| compound | space group | system | functional | remark | result | observed |
|---|---|---|---|---|---|---|
| Ti2WRu | Fm-3m, #225 | - | r2SCAN | - | theoretical density 10.49 g/cm³; average nearest-neighbor distance ⟨dNN⟩ 2.695 Å; unit-cell parameter a 6.224 Å; average distance from the Ru site to its 8 nearest neighbors 2.695 Å | - |
| V3Zn6Al2Ga | C2/m, #12 | pressurized to 8 GPa | PBEsol | without LO-TO splitting | highest phonon wavenumber at q = 0 (without LO–TO splitting) 387 cm⁻¹ | - |
| VPd3Se4 | P-43m, #215 | using the VNi3Se4 cell parameters | mBEEF | - | density of electronic states g(E) within roughly 0.2 eV on either side of the Fermi level 1.001 states/eV per atom | - |
| 2H-Au | - | - | BEEF-vdW | without LO-TO splitting | highest phonon wavenumber at q = 0 (without LO–TO splitting) 127 cm⁻¹ | - |
| Cs2LiSb | F-43m | - | PBEsol | without LO-TO splitting | highest phonon wavenumber at q = 0 (without LO–TO splitting) 157 cm⁻¹ | - |
| YTiAu2Ge2 | P3m1, #156 | - | PBEsol+DMFT | - | maximum long-time d-shell magnetic moment in the paramagnetic phase 0.683 μB; largest instantaneous d-shell moment m_inst 1.755 μB; QP mass enhancement 1.498 | - |
| MnNi2Ga | P4/mmm, #123 | using the MnIr2Ga cell parameters | BLYP | - | density of electronic states g(E) within roughly 0.2 eV on either side of the Fermi level 0.663 states/eV per atom; average Fermi velocity 3.624 10⁵ m/s; spin polarisation in the vicinity of the Fermi level -37.43 %; max. atomic spin moment ms 3.617 μB | unstrained MnNi2Ga (L2_1, Fm-3m): ordered moment 2.74 μB (for Mn, extrapolated to 0 K by fit, polarised neutron scattering) |
| CaRh2TlPb | I4mm, #107 | pressurized to 5 GPa | r2SCAN+rVV10+SOC | - | mean atomic volume 21.1 Å^3/atom | - |